| Crystal | Functional | Remark | Result |
|---|---|---|---|
| B diffusion along the Σ5 (210)[001] symmetric tilt grain boundary in fcc Rh | RPBE | the same calculation in r2SCAN missed its lab check | B_i migration barrier, [001] direction 1.32 eV; B_i migration barrier, [1-20] direction 1.83 eV |
| B diffusion along the Σ13 (510)[001] symmetric tilt grain boundary in bcc Mo | RPBE | the same calculation in r2SCAN missed its lab check | B_i migration barrier, [001] direction 2.60 eV; B_i migration barrier, [1-50] direction 3.50 eV |